Computed values

SrRh6SiSb3 (P-6m2) by r2SCAN meta-GGA → ΔH_f -0.69 eV atom⁻¹
intermetallic HfCuGa (P63/mmc) by r2SCAN meta-GGA → ΔH_f -0.42 eV atom⁻¹